Simulation summary

o-HfO₂ [Pca2₁], Mg_{Hf} center, total magnetic moment 1 μB for q = -1 and 0 μB for q = -2 / HISS (remark: one charge is never the lowest (negative U); such barriers missed their lab check, and real ones can be far lower) / ΔEb for e⁻ capture (Marcus), initial charge state -1: 2.27 eV / hole capture barrier from Marcus theory (initial charge state -2): 0.01 eV
beta-Ga₂O₃, Os_{Ga} center, 6-coordinate Ga site, mean Ga–O bond length 2.00 Å, spin-only moments 3 μB (charge +2) and 2 μB (charge +1) / HISS (remark: such barriers missed their lab check, and real ones can be far lower) / ΔEb for e⁻ capture (Marcus), initial charge state +2: 1.16 eV
zinc-blende ZnTe, V_{Zn} center, total magnetic moment 1 μB for q = -1 and 0 μB for q = -2 / r²SCAN (remark: depends on the cell's size; such barriers missed their lab check, and real ones can be far lower) / hole capture barrier from Marcus theory (initial charge state -2): 0.29 eV
4H-SiC [P6₃mc], Oᵢ-Si_{C} complex, at a hexagonal (h) C lattice site, total spin moment 0 μB in the +2 charge state and 1 μB in the +1 charge state, a metastable rather than ground state in the +1 charge state / r²SCAN (remark: one charge is never the lowest (negative U); other motions may carry the capture; such barriers missed their lab check, and real ones can be far lower) / ΔEb for e⁻ capture (Marcus), initial charge state +2: 0.03 eV
rutile SnO2 [P42/mnm], Cu on Sn's site, net spin 3 μB at charge 0 and 2 μB at charge -1 / r²SCAN (remark: the spin is unsure; from an extrapolated curve; such barriers missed their lab check, and real ones can be far lower) / ΔEb for e⁻ capture (Marcus), initial charge state 0: 1.11 eV / classical thermal barrier for hole capture from the 1D configuration-coordinate model, starting charge state -1: 0.01 eV / hole capture barrier from Marcus theory (initial charge state -1): 0.02 eV
zinc-blende CdTe [F-43m], As on Te's site, net spin 1 μB at charge 0 and 0 μB at charge -1 / HISS (remark: one charge is never the lowest (negative U); from an extrapolated curve; such barriers missed their lab check, and real ones can be far lower) / ΔEb for e⁻ capture (Marcus), initial charge state 0: 0.83 eV / classical thermal barrier for hole capture from the 1D configuration-coordinate model, starting charge state -1: 0.00 eV / hole capture barrier from Marcus theory (initial charge state -1): 0.01 eV
diamond cubic Si [Fd-3m], In on Si's site next to interstitial Fe, net spin 4 μB at charge +1 and 3 μB at charge 0 / DD-r2SCAN (remark: such barriers missed their lab check, and real ones can be far lower) / hole capture barrier from Marcus theory (initial charge state 0): 0.00 eV
monoclinic ZrO2 [P21/c], Tc on Zr's site, net spin 2 μB at charge +1 and 3 μB at charge 0 / HISS (remark: the host also self-traps holes; such barriers missed their lab check, and real ones can be far lower) / hole capture barrier from Marcus theory (initial charge state 0): 0.05 eV
rhombohedral LaAlO₃, V_{Al} center, spin state with total moment 2 μB for defect charge +1 and 1 μB for defect charge 0, metastable form of the defect at charge 0 / HSE (remark: the same atoms are lower as another defect; the carrier changes its orbital on the way; such barriers missed their lab check, and real ones can be far lower) / ΔEb for e⁻ capture (Marcus), initial charge state +1: 2.37 eV / hole capture barrier from Marcus theory (initial charge state 0): 0.05 eV
α-Al₂O₃, C_{O} center, spin state with total moment 0 μB for defect charge +6 and 1 μB for defect charge +5, metastable form of the defect at charge +5 / HISS (remark: it has rearranged away from the named sites; one charge is never the lowest (negative U); the same atoms are lower as another defect; an unsure charge correction; such barriers missed their lab check, and real ones can be far lower) / ΔEb for e⁻ capture (Marcus), initial charge state +6: 2.17 eV / classical thermal barrier for hole capture from the 1D configuration-coordinate model, starting charge state +5: 0.33 eV / hole capture barrier from Marcus theory (initial charge state +5): 0.25 eV
diamond (C), Hᵢ-V_{C} complex, total magnetic moment 2 μB for q = -1 and 1 μB for q = -2 / r²SCAN (remark: the carrier changes its orbital on the way; such barriers missed their lab check, and real ones can be far lower) / ΔEb for e⁻ capture (Marcus), initial charge state -1: 0.24 eV
cubic Y₂O₃, Fe_{Y} center, 6-coordinate Y site, mean Y–O bond length 2.28 Å, spin-only moments 4 μB (charge +1) and 5 μB (charge 0) / DD-r2SCAN (remark: the host also self-traps holes; such barriers missed their lab check, and real ones can be far lower) / hole capture barrier from Marcus theory (initial charge state 0): 0.00 eV
diamond-cubic Ge, P_{Ge}-As_{Ge} complex, spin state with total moment 1 μB for defect charge +1 and 0 μB for defect charge 0, metastable form of the defect at charge 0 / HSE (remark: the pair isn't bound at some charges; such barriers missed their lab check, and real ones can be far lower) / ΔEb for e⁻ capture (Marcus), initial charge state +1: 0.07 eV / classical thermal barrier for hole capture from the 1D configuration-coordinate model, starting charge state 0: 0.09 eV / hole capture barrier from Marcus theory (initial charge state 0): 0.11 eV
wurtzite GaN [P63mc], Fe on Ga's site next to a vacancy of N, net spin 5 μB at charge +1 and 4 μB at charge 0 / r²SCAN (remark: the carrier changes its orbital on the way; such barriers missed their lab check, and real ones can be far lower) / ΔEb for e⁻ capture (Marcus), initial charge state +1: 0.21 eV / classical thermal barrier for hole capture from the 1D configuration-coordinate model, starting charge state 0: 0.19 eV / hole capture barrier from Marcus theory (initial charge state 0): 0.20 eV
zinc-blende ZnS [F-43m], vacancy of Zn, net spin 1 μB at charge +1 and 0 μB at charge 0 / r²SCAN (remark: the spin is unsure; one charge would lose its carrier to a band; from an extrapolated curve; such barriers missed their lab check, and real ones can be far lower) / hole capture barrier from Marcus theory (initial charge state 0): 0.06 eV
3C-GaP, Ta_{Ga} center, total magnetic moment 1 μB for q = +1 and 2 μB for q = 0 / HISS (remark: such barriers missed their lab check, and real ones can be far lower) / hole capture barrier from Marcus theory (initial charge state 0): 1.31 eV
bixbyite In₂O₃, C_{O} center, spin state with total moment 1 μB for defect charge +5 and 0 μB for defect charge +4, metastable form of the defect at charge +4 / HSE (remark: it has rearranged away from the named sites; one charge is never the lowest (negative U); the same atoms are lower as another defect; an unsure charge correction; the host also self-traps holes; from an extrapolated curve; such barriers missed their lab check, and real ones can be far lower) / hole capture barrier from Marcus theory (initial charge state +4): 0.22 eV
HfZrO₄ [Pc], V_{O}-Ga_{Hf} complex, 2Hf+1Zr-coordinated O site (mean 2.11 Å), net spin polarization 0 μB in the -1 charge state and 1 μB in the -2 charge state / r²SCAN (remark: from an extrapolated curve; such barriers missed their lab check, and real ones can be far lower) / ΔEb for e⁻ capture (Marcus), initial charge state -1: 0.11 eV
sinoite (Si₂N₂O), Cu_{Si} center, total magnetic moment 4 μB for q = +1 and 3 μB for q = 0 / HISS (remark: such barriers missed their lab check, and real ones can be far lower) / hole capture barrier from Marcus theory (initial charge state 0): 0.00 eV
hexagonal BN, C_{N} center, total magnetic moment 1 μB for q = 0 and 0 μB for q = -1 / r²SCAN (remark: such barriers missed their lab check, and real ones can be far lower) / hole capture barrier from Marcus theory (initial charge state -1): 1.53 eV
wurtzite AlN [P6₃mc], Hᵢ-B_{Al} complex, spin state with total moment 1 μB for defect charge 0 and 0 μB for defect charge -1, metastable form of the defect at charge 0 / HISS (remark: one charge is never the lowest (negative U); such barriers missed their lab check, and real ones can be far lower) / hole capture barrier from Marcus theory (initial charge state -1): 0.60 eV
anatase TiO2 [I41/amd], Cr on Ti's site, net spin 2 μB at charge +2 and 1 μB at charge +1 / DD-r2SCAN (remark: the same atoms are lower as another defect; the spin is unsure; other motions may carry the capture; from an extrapolated curve; such barriers missed their lab check, and real ones can be far lower) / ΔEb for e⁻ capture (Marcus), initial charge state +2: 0.62 eV
hexagonal La₂O₃ [P-3m1], Cr_{La} center, total magnetic moment 3 μB for q = 0 and 4 μB for q = -1 / HSE (remark: the carrier changes its orbital on the way; one vibration describes it poorly; such barriers missed their lab check, and real ones can be far lower) / ΔEb for e⁻ capture (Marcus), initial charge state 0: 0.04 eV
rutile GeO₂, N_{O} center, spin state with total moment 0 μB for defect charge +5 and 1 μB for defect charge +4, metastable form of the defect at charge +5 / HSE (remark: it has rearranged away from the named sites; the same atoms are lower as another defect; an unsure charge correction; such barriers missed their lab check, and real ones can be far lower) / ΔEb for e⁻ capture (Marcus), initial charge state +5: 0.70 eV / classical thermal barrier for hole capture from the 1D configuration-coordinate model, starting charge state +4: 0.41 eV / hole capture barrier from Marcus theory (initial charge state +4): 0.40 eV
alpha-quartz SiO₂ [P3₂21], V_{O}-Zr_{Si} complex, spin state with total moment 0 μB for defect charge +2 and 1 μB for defect charge +1, metastable form of the defect at charge +1 / r²SCAN (remark: it has rearranged away from the named sites; one charge is never the lowest (negative U); an unsure charge correction; other motions may carry the capture; one vibration describes it poorly; such barriers missed their lab check, and real ones can be far lower) / ΔEb for e⁻ capture (Marcus), initial charge state +2: 0.31 eV
beta-Si₃N₄ [P6₃/m], Hᵢ-Ti_{Si} complex, total magnetic moment 0 μB for q = -1 and 1 μB for q = -2 / HISS (remark: such barriers missed their lab check, and real ones can be far lower) / ΔEb for e⁻ capture (Marcus), initial charge state -1: 0.30 eV
B3 AlAs, Cr_{Al} center, total magnetic moment 2 μB for q = +1 and 3 μB for q = 0 / DD-r2SCAN (remark: may be a broken-symmetry spin state; such barriers missed their lab check, and real ones can be far lower) / hole capture barrier from Marcus theory (initial charge state 0): 0.11 eV